First-principles data

1. zinc pyroarsenate [Fdd2, orthorhombic]: DFT-r2SCAN shear modulus G 40 GPa, Young modulus 106 GPa
2. IrSbTe [P213]: r2SCAN+rVV10 magnetization M 0.0 Bohr magnetons per atom